Calculated properties

Within phonons alone in r2SCAN, at 300 K, Pd3Tl2Se2 [R-3m] is found to have a mean free path of conduction electrons at 300 K with the r2SCAN meta-GGA of 3.1 nm.
cubic Laves phase CuBe2 was studied in phonons alone in r2SCAN, at 300 K, where its mean free path of conduction electrons at 300 K with the r2SCAN meta-GGA equals 30.6 nm.
Within phonons alone in r2SCAN, at 300 K, TiBeSi [P63/mmc, no. 194] is found to have a mean free path of conduction electrons at 300 K with the r2SCAN meta-GGA of 16.5 nm.
Ba3Ge2C6H3 [R3m, no. 160] was studied in phonons alone in r2SCAN, at 300 K, where its mean free path of conduction electrons at 300 K with the r2SCAN meta-GGA equals 24.0 nm.
Within phonons alone in r2SCAN, at 300 K, Heusler ScNi2Sn [Fm-3m, no. 225] is found to have a mean free path of conduction electrons at 300 K with the r2SCAN meta-GGA of 3.7 nm.
Within phonons alone in r2SCAN, at 300 K, ZrNbGe2Sb2 [P4mm, no. 99] is found to have a mean free path of conduction electrons at 300 K with the r2SCAN meta-GGA of 9.9 nm.
RhCu7Be8 [Pm-3m, no. 221] was studied in phonons alone in r2SCAN, at 300 K, where its mean free path of conduction electrons at 300 K with the r2SCAN meta-GGA equals 9.0 nm.
Within phonons alone in r2SCAN, at 300 K, MgZnSn [F-43m] is found to have a mean free path of conduction electrons at 300 K with the r2SCAN meta-GGA of 17.4 nm.
LaAl2Si2 [P-3m1, no. 164] was studied in phonons alone in r2SCAN, at 300 K, where its mean free path of conduction electrons at 300 K with the r2SCAN meta-GGA equals 9.1 nm.
ScTaOs2 [Fm-3m, no. 225] was studied in phonons alone in r2SCAN, at 300 K, where its mean free path of conduction electrons at 300 K with the r2SCAN meta-GGA equals 115.1 nm.
Within phonons alone in r2SCAN, at 300 K, HoNiP2 [I-4m2, no. 119] is found to have a mean free path of conduction electrons at 300 K with the r2SCAN meta-GGA of 8.2 nm.
Ti4InC2S [P-6m2, no. 187] was studied in phonons alone in r2SCAN, at 300 K, where its mean free path of conduction electrons at 300 K with the r2SCAN meta-GGA equals 15.5 nm.